Simulation summary

[DFT-LDA] rhombohedral Sb [R-3m], (11-20) surface, 4.4 Å film: mean density of states in a window of roughly ±0.2 eV centred on EF = 0.292 states/eV per atom
[PBE+D3(BJ)] ZrTiBr2 [P3m1], sheet, 3 layers: mean density of states in a window of roughly ±0.2 eV centred on EF = 0.602 states/eV per atom
[DFT (PBE)] tetrataenite (NiFe), (110)-oriented surface, 5.3 Å film: mean density of states in a window of roughly ±0.2 eV centred on EF = 1.058 states/eV per atom, spin polarization P close to the Fermi level = -64.23 %, maximum atom-resolved spin moment = 2.972 Bohr magnetons
[DFT (PBE)] fcc magnesium metal, (001)-oriented surface, 11.3 Å film: mean density of states in a window of roughly ±0.2 eV centred on EF = 0.514 states/eV per atom
[PW91] triiron silicide (Fe₃Si) [Pm3̄m], (111)-oriented surface, 8.3 Å film: mean density of states in a window of roughly ±0.2 eV centred on EF = 0.758 states/eV per atom, spin polarization P close to the Fermi level = -41.53 %, maximum atom-resolved spin moment = 2.247 Bohr magnetons
[PW91] W₃GeSi₅ [Fmm2], (010)-oriented surface, 20.7 Å film: mean density of states in a window of roughly ±0.2 eV centred on EF = 0.384 states/eV per atom
[WC] TiSi2-type titanium digermanide, (001)-oriented surface, 10.9 Å film: mean density of states in a window of roughly ±0.2 eV centred on EF = 0.747 states/eV per atom
[DFT (PBEsol)] rock-salt InAs [Fm-3m], (001) surface, 14.1 Å film: mean density of states in a window of roughly ±0.2 eV centred on EF = 0.595 states/eV per atom
[optB86b-vdW] Cu3Au-type HfRh₃: mean density of states in a window of roughly ±0.2 eV centred on EF = 0.900 states/eV per atom, Fermi-surface average of vF = 4.239 10⁵ m/s
[DFT (PBE)] HfSn, (112̄0)-cut slab, about 8 Å thick, with Rh for the outermost Hf: mean density of states in a window of roughly ±0.2 eV centred on EF = 0.587 states/eV per atom
[DFT (PBEsol)] HfCoNiSi2 [I-4m2], (100) surface, 5.5 Å film: mean density of states in a window of roughly ±0.2 eV centred on EF = 0.995 states/eV per atom
[PBE+D3] AgCu2AuSn2 [I4mm], (100) surface, 4.2 Å film (remark: doubtful): mean density of states in a window of roughly ±0.2 eV centred on EF = 0.461 states/eV per atom
[DFT (PBE)] pyrite-type palladium diselenide, (110)-oriented surface, 6.6 Å film: mean density of states in a window of roughly ±0.2 eV centred on EF = 0.630 states/eV per atom
[PW91] CaMnCoP2 [I-4m2], (100) surface, 3.8 Å film (remark: doubtful): mean density of states in a window of roughly ±0.2 eV centred on EF = 1.198 states/eV per atom
[DFT (r2SCAN)] tetragonal zirconium trialuminide: mean density of states in a window of roughly ±0.2 eV centred on EF = 0.250 states/eV per atom
[DFT-LDA] Li2ZnGe [F-43m], (110) surface, 4.3 Å film (remark: doubtful): mean density of states in a window of roughly ±0.2 eV centred on EF = 0.119 states/eV per atom
[DFT (PBEsol)] cerium trialuminide (CeAl₃) [Pm3̄m], (111)-oriented surface, 9.9 Å film (remark: doubtful): mean density of states in a window of roughly ±0.2 eV centred on EF = 1.661 states/eV per atom
[optB88-vdW] SnCu, (10-10) film, about 7 Å thick, with Bi for the outermost Sn (remark: doubtful): mean density of states in a window of roughly ±0.2 eV centred on EF = 0.276 states/eV per atom
[DFT (PBEsol)] RuCoNi [P3m1], (112̄0)-oriented surface, 3.8 Å film: mean density of states in a window of roughly ±0.2 eV centred on EF = 1.610 states/eV per atom, spin polarization P close to the Fermi level = -26.78 %, maximum atom-resolved spin moment = 1.715 Bohr magnetons
[DFT (PBEsol)] Co, (0001) film, about 14 Å thick, with Ni for the outermost Co: mean density of states in a window of roughly ±0.2 eV centred on EF = 1.102 states/eV per atom, spin polarization P close to the Fermi level = -70.35 %, maximum atom-resolved spin moment = 1.721 Bohr magnetons
[DFT-LDA] NbZn₃, (111)-cut slab, about 9 Å thick: mean density of states in a window of roughly ±0.2 eV centred on EF = 0.702 states/eV per atom
[DFT (r2SCAN)] B27 titanium monosilicide: mean density of states in a window of roughly ±0.2 eV centred on EF = 0.274 states/eV per atom
[DFT (PBE)] InAl₄ [I4/mmm], (110)-oriented surface, 8.5 Å film (remark: doubtful): mean density of states in a window of roughly ±0.2 eV centred on EF = 0.481 states/eV per atom
[DFT (PBEsol)] EuGeN2 [P3m1] (remark: doubtful): mean density of states in a window of roughly ±0.2 eV centred on EF = 0.840 states/eV per atom, spin polarization P close to the Fermi level = 87.89 %